Calculated properties

BaSr₂CaTe₄ [P2/m], point defect Bi_Te (next to 2 Ba, 1 Ca and 3 Sr), 1/16 substitution | r2SCAN0 | theoretical energy gap between occupied and unoccupied states: 1.591 eV | net spin magnetic moment per cell: 1 Bohr magnetons | max. atomic spin moment ms: 0.529 Bohr magnetons
Hf₃Zr₃Fe₈In₂ [Cm] | r2SCAN+rVV10 (remark: doubtful: it includes the strain energy of another functional's geometry) | E_form: 0.0 eV/atom
In₂Al₂BAs₅ [R3m], (11-20) facet, 8.0-Å-thick slab | r2SCAN+D3(BJ)-ATM | ionization potential: 5.2 eV
ScInN₂ [Pmc2₁] | PBEsol | E_form: -0.9 eV/atom